First-principles data

Formula	Space group	System	Functional	Remark	Result
monoclinic Au<sub>7</sub>Pd<sub>2</sub>Ca<sub>3</sub>	C2/m	(100) face, thickness t = 13.5 Å	DFT (r2SCAN)	-	work function 3.8 eV
double perovskite CoFeLa<sub>2</sub>O<sub>6</sub>	R-3	(11-20) face, thickness t = 5.4 Å	HSE12	-	largest spin moment on one atom 3.987 μB
In3Ga3SSe5	Cm	sheet, 1 layer	HSE06+D3	doubtful	ionization potential 6.3 eV
tetragonal AlCa<sub>2</sub>Sr	P4mm	-	DFT (r2SCAN)	-	volume 37 Å³ per atom
tetragonal BiSn<sub>4</sub>Te<sub>5</sub>	I4/m	(110) face, thickness t = 14.1 Å	DFT (r2SCAN)	-	work function 3.8 eV
ordered GaP<sub>0.5</sub>Sb<sub>0.5</sub>	-	thin film exposing the (010) face, film thickness ca. 7 Å, Miller–Bravais indices {11-20} in the underlying hexagonal lattice	DFT (r2SCAN)	-	work function 4.6 eV
MgNi6Ga8	R-3	-	SevenNet-l3i5 (machine-learned potential)	without LO-TO splitting	highest zone-center phonon frequency 324 cm⁻¹
cubic RhTiAs	F-43m	(110) face, thickness t = 8.2 Å	hybrid DFT (HSE06)	-	calculated band gap 0.6 eV
orthorhombic strontium orthogermanate (Sr<sub>2</sub>GeO<sub>4</sub>)	Ama2	F substitutional on O (FO) (site 1 of 3), 1 in every 24 substituted	DFT (PBEsol)	doubtful: a label or description may not fit the structure that was computed	mean distance from the doped site to its nearest neighbour 2.265 Å
orthorhombic ZnCaBaSe<sub>3</sub>	Cmcm	La substitutional on Ba (LaBa), 1 in every 6 substituted	SevenNet-0 (machine-learned potential)	-	substitution energy -0.1 eV
triclinic Th<sub>2</sub>K<sub>3</sub>Rb<sub>5</sub>Se<sub>8</sub>	P1	-	SevenNet-0 (machine-learned potential)	-	volume 40 Å³ per atom
orthorhombic GaZnNO	Pmc2<sub>1</sub>	(010) face, thickness t = 5.6 Å	DFT (r2SCAN)	-	electron affinity 4.2 eV
monoclinic Os<sub>2</sub>Mn<sub>8</sub>SiGe	C2/m	-	hybrid DFT (HSE06)	doubtful: it includes the strain energy of another functional's geometry	energy of mixing from Mn4OsGe and Mn4OsSi in the Cmmm structure -6.023 meV/atom
SrBi2ZrO6	R3	Sn substituting for Bi (site 2 of 2), 1 in 8	r²SCAN+D3(BJ)-ATM	-	substitution energy 0.4 eV
FrLiMgTe2	I-4m2	Rb substituting for Fr, 1 in 5	hybrid DFT (HSE06)	-	calculated widest gap near the Fermi level 3.092 eV; calculated gap between filled and empty levels 3.092 eV
tetragonal Fe<sub>3</sub>Ti<sub>2</sub>Sc	P4/mmm	-	hybrid DFT (HSE06)	-	density of states within about 0.2 eV of the Fermi level 0.270 states/eV per atom
infinite-layer CuCaO<sub>2</sub>	-	N substitutional on O (NO), 1 in every 16 substituted	r²SCAN+D4	-	substitution energy 4.6 eV
ZrCo4Pd	F-43m	neutral Zr-on-Pd antisite, 24-atom cell	HISS	-	density of states within about 0.4 eV of the Fermi level 0.299 states/eV per atom; spin polarisation near the Fermi level 20.25 %; net spin moment of the cell 24.01 μB; largest spin moment on one atom 1.954 μB
monoclinic CuTl<sub>2</sub>AsO<sub>4</sub>	P2<sub>1</sub>	Sb substitutional on As (SbAs), 1 in every 4 substituted	hybrid DFT (HSE06)	-	lattice constant a 6.691 Å; lattice constant b 5.480 Å; lattice constant c 9.087 Å; mean distance from the doped site to its 4 nearest neighbours 1.882 Å; change in volume per atom 2.595 %
V5MoFe4	P4/mmm	(110) surface, 8.2 Å film	DFT (r2SCAN)	doubtful	mean distance to the nearest neighbour 2.503 Å; distance between the film's outermost nuclei 6.583 Å; shortest distance between two atoms 2.464 Å
ordered Sc<sub>0.5</sub>Al<sub>0.5</sub>N	-	thin film exposing the (001) face, slab thickness ca. 8 Å, Miller indices {100} in the underlying cubic lattice, Y substitution at the outermost Sc positions	DFT (PBEsol)	-	mean distance to the nearest neighbour 2.018 Å; height between the outermost atoms 6.515 Å; distance from a replaced site to the nearest atom of the rest of the film 2.183 Å
delafossite YCuO2	R-3m	Hg substituting for Cu, 1 in 7	DFT (PBEsol)	-	calculated gap between filled and empty levels 0.000 eV
monoclinic AlSc<sub>4</sub>YN<sub>6</sub>	C2/m	-	DD-r²SCANH	-	calculated widest gap near the Fermi level 1.319 eV; calculated gap between filled and empty levels 1.319 eV
Cd4ZnSSe4	R3m	neutral S interstitial, 30-atom cell, from the pure elements	SevenNet-l3i5 (machine-learned potential)	-	formation energy 1.2 eV
Co5Pd	P-3m1	Ag substituting for Pd, 25% Ag	DFT (PBEsol)	-	density of states within about 0.4 eV of the Fermi level 0.960 states/eV per atom; spin polarisation near the Fermi level -50.49 %; net spin moment of the cell 33.16 μB; largest spin moment on one atom 1.806 μB
InAlTe3	P21/c	(010) surface, 12.2 Å film	DFT (r2SCAN)	-	electron affinity 4.6 eV
tetragonal HgAg<sub>2</sub>GeSe<sub>4</sub>	I-42m	(100) face, thickness t = 8.8 Å	DFT (PBEsol)	-	calculated smallest direct gap 0.600 eV
rhombohedral SnPbAg<sub>2</sub>Cl<sub>6</sub>	R3	neutral Ag vacancy defect (VAg) (site 1 of 2), supercell of 30 atoms	PBE0	-	calculated widest gap near the Fermi level 2.317 eV; calculated gap between filled and empty levels 1.444 eV; net spin moment of the cell 1 μB; largest spin moment on one atom 0.280 μB
orthorhombic Nb<sub>3</sub>TaZr<sub>2</sub>N<sub>2</sub>	Imma	-	DFT (r2SCAN)	-	volume 15 Å³ per atom
Pd3S	Cmcm	(100) surface, 14.6 Å film	DFT (r2SCAN)	-	mean distance to the nearest neighbour 2.300 Å; distance between the film's outermost nuclei 13.61 Å; shortest distance between two atoms 2.239 Å
tetragonal Ni<sub>4</sub>CaSb<sub>2</sub>	P4<sub>2</sub>/mnm	(001) face, thickness t = 9.8 Å	PET-OMat-S (machine-learned potential)	-	surface energy 1.2 J/m²
monoclinic RbKIn2Sb2H2	Pm, no. 6	-	PBEsol+D3(BJ)	-	calculated band gap 0.7 eV